Calculated properties

Crystal; Method; Remark; Result
Pt adatom on free-standing phosphorene; HSE06 hybrid DFT; such sites, shapes and spins missed their lab check; "elevation of the platinum atom above the sheet's outer plane of atoms with charge -1 0.47 Å; atomic charge of Pt by Bader partitioning, total charge -1 -0.33 e"
isolated Pt adatom on an unsupported 1T-HfS2 monolayer; HSE06 hybrid DFT; such sites, shapes and spins missed their lab check; "elevation of the platinum atom above the sheet's outer plane of atoms with charge +1 0.56 Å; atomic charge of Pt by Bader partitioning, total charge +1 -0.04 e; overall spin moment when the charge is 0 0.0 μB; shortest Pt–S bond length, charge state 0 2.34 Å; elevation of the platinum atom above the sheet's outer plane of atoms with charge 0 0.55 Å; atomic charge of Pt by Bader partitioning, total charge 0 -0.22 e"